scandium hafnium nitride Sc2Hf3N5 in #12 by DFT-r2SCAN → E_form -2.1 eV atom⁻¹
actinium iron nitride AcFeN2 in #129 by r²SCAN+rVV10 → net magnetic moment μ 0.0 Bohr magnetons per atom
alpha-SrCN2 in Pnma by DFT-r2SCAN → E_form -1.0 eV atom⁻¹ [experiment: SrCN2 (phase not stated): formation enthalpy -72.5 kcal/mol (298 K)]
hexagonal GaS by DFT-r2SCAN → E_form -0.8 eV atom⁻¹ [experiment: formation enthalpy -50 kcal/mol (298 K)]
barium chromium oxide BaCr2O4 in #59 by r²SCAN, by a search for non-collinear orders → net magnetic moment (non-collinear calculation) 0.00 μB per formula unit
lithium thallium oxide LiTl3O2 in #12 by vdW-DF-cx → cell volume per atom 19 A^3/atom
K3SmSb2O6 in #164 by DFT-r2SCAN → cell volume per atom 19 A^3/atom
copper titanium nitride CuTi6N4 in #166 by DFT-r2SCAN → cell volume per atom 11 A^3/atom
silver zinc molybdenum oxide Ag2Zn2Mo3O12 in #1, gap: HSE06, wavelength: 589, thickness: 500 by r²SCAN+U with independent particles and HSE06's gap, at long wavelengths → static refractive index in the independent-particle approximation 2.08, static birefringence Δn (IPA) 0.033
niobium selenide Nb3Se2 in #139 by r²SCAN+rVV10 → ρ 7.42 g/cm3, decomposition energy (negative if stable) 22 meV/atom, cohesive energy per atom 5.87 eV atom⁻¹, electronic DOS g(EF) 0.37 per eV per atom
wurtzite LiCl by DFT-HSE06 → computed band gap 7.3 eV [experiment: LiCl (Fm-3m): band gap 9.5 eV (approximate, exciton absorption not clearly separated, optical absorption)]
thorium hafnium nitride ThHf3N5 in #63, neutral N vacancy, N-rich growth conditions by DFT-r2SCAN → energy of formation 4.3 eV